Simulation summary

Within HSE12s, a neutral oxygen-site vacancy (site 1 of 2) in RhIrLa2P2O2 (P-4m2) (32-atom host supercell) is found to have a density of states N(E) averaged over approximately EF ± 0.4 eV of 0.376 states/eV per atom.

Within HSE12, Au4PdIr3La8 (R-3m) is found to have a density of states N(E) averaged over approximately EF ± 0.4 eV of 0.469 states/eV per atom.

A neutral W-on-Nb antisite (site 2 of 2) in Zr2Nb2WC5 (Cm) (30-atom cell) was studied in rSCAN, where its density of states N(E) averaged over approximately EF ± 0.4 eV equals 0.295 states/eV per atom.

BaIrNiSi2 (I-4m2) was studied in HSE, where its density of states N(E) averaged over approximately EF ± 0.4 eV equals 0.390 states/eV per atom.

A neutral Nb interstitial in NbW2MoS8 (Pmm2) (24-atom cell) was studied in rev-vdW-DF2 (remark: doubtful: the cells may differ in a second way, such as a distortion that only some of them made, so their differences needn't come from the stated change), where its density of states N(E) averaged over approximately EF ± 0.4 eV equals 0.270 states/eV per atom.

Within GAM, a cadmium-on-tin substitution in SnSc2Mg (P4/mmm) (1/8 substitution) is found to have a density of states N(E) averaged over approximately EF ± 0.4 eV of 0.971 states/eV per atom.

Nb2TaAs (I-4) was studied in optB88-vdW, where its density of states N(E) averaged over approximately EF ± 0.4 eV equals 0.700 states/eV per atom.

A neutral Mg vacancy in Sr2Mg2SiGe (P4mm) (24-atom cell) was studied in GGA-PBEsol, where its density of states N(E) averaged over approximately EF ± 0.4 eV equals 0.351 states/eV per atom.

SnVSe4 (P-1) was studied in r2SCAN+rVV10, where its density of states N(E) averaged over approximately EF ± 0.4 eV equals 0.540 states/eV per atom, its spin polarization P close to the Fermi level equals 55.20 %, its shear modulus (VRH average) equals 16.12 GPa, its polycrystalline Young's modulus (Hill) equals 41.97 GPa, its largest on-site spin moment equals 1.504 μ_B and its VRH Poisson's ratio equals 0.302.

A magnesium-on-niobium substitution (4-fold site) in γ-Nb4N3 (1/20 substitution) was studied in GGA-PBEsol, where its density of states N(E) averaged over approximately EF ± 0.4 eV equals 0.410 states/eV per atom.

Within r²SCAN, a neutral Sr-on-La antisite (site 2 of 3) in SrLa3Au4 (P4/mmm) (32-atom cell) is found to have a density of states N(E) averaged over approximately EF ± 0.4 eV of 0.731 states/eV per atom.

A neutral H interstitial in Sc2IrPt (Cmmm) (32-atom cell) was studied in r²SCAN, where its density of states N(E) averaged over approximately EF ± 0.4 eV equals 0.460 states/eV per atom.

Within GGA-PBEsol, Ni2Fe2Zr7HfAs4 (Cm) is found to have a density of states N(E) averaged over approximately EF ± 0.4 eV of 0.796 states/eV per atom and a mixing energy relative to Zr4FeNiAs2 and Hf4FeNiAs2 in the Pm structure of -4.085 meV per atom.

A calcium-on-magnesium substitution (site 1 of 2) in Pt12WMg3 (P4/mmm) (1/6 substitution) was studied in HSE, where its density of states N(E) averaged over approximately EF ± 0.4 eV equals 0.503 states/eV per atom.

Within OFR2, an aluminum-on-cobalt substitution in cubic Laves phase Co2Ta (1/16 substitution) is found to have a density of states N(E) averaged over approximately EF ± 0.4 eV of 1.383 states/eV per atom, a spin polarization P close to the Fermi level of -10.31 %, a net spin magnetic moment per cell of 3.263 μ_B and a largest on-site spin moment of 0.326 μ_B.

Within GGA-PBEsol, a copper-on-nickel substitution in Ni4Sc3Ge2Si2 (Immm) (x_Cu = 25%) is found to have a density of states N(E) averaged over approximately EF ± 0.4 eV of 0.493 states/eV per atom.

Within r²SCAN, Al9Y2La (C2/m) is found to have a density of states N(E) averaged over approximately EF ± 0.4 eV of 0.456 states/eV per atom.

SnGaCo (Ima2) was studied in GGA-PBEsol, where its density of states N(E) averaged over approximately EF ± 0.4 eV equals 0.776 states/eV per atom.

A barium-on-lanthanum substitution (site 4 of 4) in AgAu3La4 (Pm) (1/16 substitution) was studied in GGA-PBEsol, where its density of states N(E) averaged over approximately EF ± 0.4 eV equals 0.872 states/eV per atom.

Within r2SCAN+D3(BJ), a bromine-on-selenium substitution (next to 2 In, 1 Sb and 1 Se) in InSbSe4 (P2/m) (1/16 substitution) (remark: doubtful: it relaxed to a cell whose proportions differ from the given one's by over 8%) is found to have a density of states N(E) averaged over approximately EF ± 0.4 eV of 0.220 states/eV per atom.

Within r2SCAN+SOC, a sulfur-on-phosphorus substitution (site 1 of 2) in HfY5P6 (C2/m) (1/18 substitution) (remark: doubtful: the average over energy may be far from the value at the Fermi level itself, and can even change the other way) is found to have a density of states N(E) averaged over approximately EF ± 0.4 eV of 0.195 states/eV per atom.

A neutral copper-site vacancy (site 3 of 10) in Cu19Ag (P-1) (40-atom host supercell) was studied in r2SCAN+SOC, where its density of states N(E) averaged over approximately EF ± 0.4 eV equals 0.286 states/eV per atom.

Pd20Te7 (R-3) was studied in HSEsol, where its density of states N(E) averaged over approximately EF ± 0.4 eV equals 0.316 states/eV per atom.

Within r²SCAN, Ti4Ta4C7N (Fdd2) (far pair) is found to have a density of states N(E) averaged over approximately EF ± 0.4 eV of 0.283 states/eV per atom.

ordered IrIn0.2Al0.8 (P4/mmm) was studied in GGA-PBEsol, where its density of states N(E) averaged over approximately EF ± 0.4 eV equals 0.223 states/eV per atom.

Within HSE, a neutral Ni interstitial in Ca2Pd3NiAs4 (P-4m2) (30-atom cell) is found to have a density of states N(E) averaged over approximately EF ± 0.4 eV of 0.354 states/eV per atom.

Within GGA-PBEsol, PtRu2Co4Nb5 (Imm2) is found to have a density of states N(E) averaged over approximately EF ± 0.4 eV of 0.981 states/eV per atom, a shear modulus (VRH average) of 45.59 GPa, a polycrystalline Young's modulus (Hill) of 128.7 GPa, a VRH Poisson's ratio of 0.411, an isotropic aggregate VP of 5.307 km s⁻¹ and a polycrystalline transverse sound velocity of 2.061 km s⁻¹.

Within GGA-PBEsol, B substituting for C (site 4 of 5) in W2Mo2CrC5 (Amm2) (1 in 25) is found to have a density of states N(E) averaged over approximately EF ± 0.4 eV of 0.264 states/eV per atom.

A neutral Pt vacancy (next to 1 Ni, 8 Pt and 3 Zn) in Pt6NiZn2 (Fmmm) (27-atom cell) was studied in HSE, where its density of states N(E) averaged over approximately EF ± 0.4 eV equals 0.523 states/eV per atom.

Within GGA-PBEsol, a neutral niobium-site vacancy in InMn4Nb (F-43m) (24-atom host supercell) is found to have a density of states N(E) averaged over approximately EF ± 0.4 eV of 1.326 states/eV per atom, a spin polarization P close to the Fermi level of 28.59 %, a net spin magnetic moment per cell of 10.11 μ_B and a largest on-site spin moment of 0.722 μ_B.

Ir substituting for Pt (site 1 of 2) in Co4Pt3Pd (P4/mmm) (16.7% Ir) was studied in vdW-DF2, where its density of states N(E) averaged over approximately EF ± 0.4 eV equals 1.225 states/eV per atom, its spin polarization P close to the Fermi level equals -48.90 %, its net spin magnetic moment per cell equals 17.34 μ_B and its largest on-site spin moment equals 1.828 μ_B.

A neutral Mo vacancy in Mo2P3 (P-6m2) (35-atom cell) was studied in LDA, where its density of states N(E) averaged over approximately EF ± 0.4 eV equals 0.301 states/eV per atom.